* Cr2Hg2OF6 (space group #141): r²SCAN largest on-site spin moment 3.260 μ_B
* ZrFe2PbO6 (space group #146): PBE largest on-site spin moment 3.740 μ_B
* ilmenite-type manganese metastannate: PBEsol largest on-site spin moment 4.304 μ_B
* MnCdTe2 (space group #156), at 1.5 GPa: SCAN largest on-site spin moment 4.393 μ_B
* Zn2MnCs3F9 (space group #194): PBE+U largest on-site spin moment 4.680 μ_B
* antiperovskite Fe2Ni2N (space group #123): HSE06 largest on-site spin moment 2.825 μ_B
* VMn6TlO12 (space group #12): r²SCAN largest on-site spin moment 3.830 μ_B
* hcp thulium (space group #194): LDA largest on-site spin moment 1.177 μ_B [experiment: ordered moment = 7 μB (hexagonal, for Tm, neutron diffraction)]